Computed values

compound & space group & functional & share of polar phonons in the pure crystal's scattering of holes at 600 K [%] & ratio of the best axis's peak power factor with holes at 600 K by AMSET to the worst axis's at that doping & peak power factor with holes at 600 K by AMSET along the best axis [μW/(cm K²)] & conductivity with 10¹⁹ holes per cm³ at 600 K by AMSET [S/cm] & mobility with 10¹⁹ holes per cm³ at 600 K by AMSET [cm²/(V s)] \\
\hline
Cu2CdSiTeS3 & Cm & AMSET without the carriers' screening of phonons (r²SCAN's bands fitted to HSE06's, with spin-orbit coupling) & 93 & 5.0 & 34.5 & 15 & 10 \\
MgBeSi₂P₄ & I-4, tetragonal & AMSET without the carriers' screening of phonons (r²SCAN's bands fitted to HSE06's, with spin-orbit coupling) & 81 & 1.1 & 41.4 & 40 & 25 \\
α-bismuth niobate & - & AMSET without the carriers' screening of phonons (r²SCAN's bands fitted to HSE06's, with spin-orbit coupling) & 98 & 1.8 & 5.3 & 2 & 1 \\
AgCd₂AlS₄ & I-42m, tetragonal & AMSET without the carriers' screening of phonons (r²SCAN's bands fitted to HSE06's, with spin-orbit coupling) & 89 & 2.3 & 10.7 & 2 & 1 \\
Sr₃Ga₂As₄ & C2/c, monoclinic & AMSET without the carriers' screening of phonons (r²SCAN's bands fitted to HSE06's, with spin-orbit coupling) & 99 & 2.4 & 6.4 & 45 & 28 \\
RaNb8O14 & Pbam & AMSET without the carriers' screening of phonons (r²SCAN's bands fitted to HSE06's, with spin-orbit coupling) & 88 & 2.9 & 4.6 & 2 & 1 \\
Al₂BiP & I-42d, tetragonal & AMSET without the carriers' screening of phonons (r²SCAN's bands fitted to HSE06's, with spin-orbit coupling) & 88 & 1.2 & 28.6 & 59 & 37 \\
Cu2ZnSiTeS3 & Cm & AMSET without the carriers' screening of phonons (r²SCAN's bands fitted to HSE06's, with spin-orbit coupling) & 93 & 20.2 & 49.6 & 19 & 12 \\
RbSbBrF₃ & P-1, triclinic & AMSET without the carriers' screening of phonons (r²SCAN's bands fitted to HSE06's, with spin-orbit coupling) & 95 & 41.5 & 1.2 & 0.00 & 0.0 \\
NaCl-type barium telluride & - & AMSET without the carriers' screening of phonons (r²SCAN's bands fitted to HSE06's, with spin-orbit coupling) & 98 & 1.0 & 5.0 & 12 & 7 \\
CaBi₂Te₄ & R-3m, rhombohedral & AMSET without the carriers' screening of phonons (r²SCAN's bands fitted to HSE06's, with spin-orbit coupling) & 92 & 5.6 & 4.4 & 67 & 27 \\
ScNbNi₂Ge₂ & R3m, rhombohedral & AMSET without the carriers' screening of phonons (r²SCAN's bands fitted to HSE06's, with spin-orbit coupling) & 83 & 5.7 & 75.0 & 37 & 23 \\